Computed values

rev-vdW-DF2 on r2SCAN+rVV10 geometries run on non-crystalline SiOₓ of composition x = 1.75 (Si40O70 cell), one N2 molecule, at one cell's lowest site, centred 3.4 Å from the nearest atom of the undisturbed glass, closest contact N to O 3.31 Å (remark: not checked against measurements; the glass is a bond-switching model) finished: insertion energy (from the gas phase, negative when bound) = -0.30 eV
DD-r2SCAN run on α-Al2O3 in R-3c, Zr on the Al site neighboring Zr on the Al site (ZrAl–ZrAl), in its lowest form at each charge (remark: the spin is unsure; its two charges lie on unlike sites or axes; not checked against measurements) finished: acceptor level (-/0) above Ev = 7.83 eV, dε(0/-1)/dP, referenced to the VBM = 21 meV/GPa, pressure derivative of the (0/-1) level depth below the conduction-band minimum = 29 meV/GPa
DD-r2SCAN run on wurtzite GaN, vacant N site neighboring As on the N site (VN–AsN), net spin 1 μB at charge +2 and 0 μB at charge +1 (remark: one charge is never the lowest (negative U)) finished: mass-weighted displacement ΔQ between charge states +2 and +1 = 3.19 amu^½ Å, peak atomic displacement for the +2/+1 charge-state pair = 0.23 angstrom
LDA run on praseodymium-doped Hf0.5Zr0.5O2 in the polar Pca2_1 phase, Pr on 6.25% of cation sites with compensating V_O on 1.56% of O sites, stress-free, one quasi-random Hf15Zr15Pr2O63 cell, single domain, axis 1 the long one and 3 along the polarization as counted from fluorite (remark: not checked against measurements) finished: piezoelectric charge coefficient (d33) = -3.7 pm/V, piezoelectric charge coefficient (d31) = -0.5 pm/V, piezoelectric charge coefficient (d32) = -2.8 pm/V, piezoelectric charge coefficient (d15) = -1.9 pm/V, piezoelectric charge coefficient (d24) = 8.4 pm/V, d33,f with in-plane substrate clamping, along c = -4.87 pm/V